Computed values

[DFT-PBEsol] AuCu3Sn4(10-10) surface (#164), film 7.2 angstroms in thickness: E_vac − EF = 4.28 eV
[DFT-PBEsol] Mn6ZnGaN2 (#225): formation energy per atom = -0.37 eV/atom
[r²SCAN+rVV10] WMoSe3Te (#31), 2D sheet, number of layers: 1 (remark: doubtful): ionization potential (IP) = 5.49 eV
[DFT-PBE] Ge3Si3N8 (#174), point defect C_N (next to 3 Si), with 12.5% carbon (remark: doubtful): net spin magnetisation per cell = 0.111 μ_B, largest atomic spin magnetic moment = 0.047 μ_B
[r²SCAN+rVV10] tin(II) oxide (SnO) (#31), 2D sheet, layer count 2: cleaving energy = 0.37 J m-2
[DFT (LDA)] Ga2AlAs3 (P3m1), neutral Ga-on-As antisite (next to 1 Al and 3 Ga), 54-atom cell, from the pure elements (remark: doubtful: it includes the strain energy of another functional's geometry): formation enthalpy = 2.07 eV
[SevenNet-0 (machine-learned potential)] cubic perovskite rubidium magnesium trifluoride (#221), point defect V_Rb^{0}, 40-atom supercell, referenced to the pure elements: formation enthalpy = 4.90 eV
[PET-OMAD-S (machine-learned potential)] WGeSi (#65): mean atomic volume = 14.1 Å³ per atom
[DFT-PBE] Na2MoO4 (I41/amd), Nb substituting for Mo, 1 in 4: net spin magnetisation per cell = 0.999 μ_B, largest atomic spin magnetic moment = 0.179 μ_B
[r²SCAN+rVV10] IrNi3(11-20) surface (#166), film 7.8 angstroms in thickness: computed band gap = 0.00 eV
[MACE-MPA-0 (machine-learned potential)] SnHf2SiO8 (#71), point defect Sn_Hf^{0}, 36-atom supercell, referenced to the pure elements: formation enthalpy = 5.65 eV
[DFT-PBE] AuAlO2 (R-3m), (11-20) surface, 5.8 Å film: E_vac − E_CBM = 3.86 eV